Simulation summary

According to HSE06 + transition-state theory with a kT/h prefactor, a Ge dangling bond (backed by three Si) near the interface of SiO2 on relaxed Si0.75Ge0.25(001) (0.5 Å into the Si0.75Ge0.25 from interface 2, total charge +1, reaction: Ge-H + H on an anion → bare Ge + H2) (remark: one path at one site in one model; may include a change elsewhere in the stack; this method missed its lab check) has a log10(kf/s⁻¹) with zero-point energy correction at 125 °C of 6.4, a log10(kf/s⁻¹) with zero-point energy correction at 400 °C of 9.3, a log10 k_−1 (k_−1 in s⁻¹, reverse step, ZPE-corrected) at 125 °C of 9.6 and a log10 k_−1 (k_−1 in s⁻¹, reverse step, ZPE-corrected) at 400 °C of 11.2.
At the RPBE + transition-state theory with a kT/h prefactor level, Si dangling-bond defect of the Si_2O≡Si type near the interface of HfO2 on Si(001) (0.4 Å into the Si from interface 1, the upper (001) face of Si against HfO2, total charge 0, reaction: Si-F + H2O → Si-OH + HF) (remark: one path at one site in one model; an end point may not be fully relaxed; more than one step, with one saddle converged; not checked against measurements) shows a log10(kf/s⁻¹) with zero-point energy correction at 125 °C of 6.7 and a log10(kf/s⁻¹) with zero-point energy correction at 400 °C of 9.4.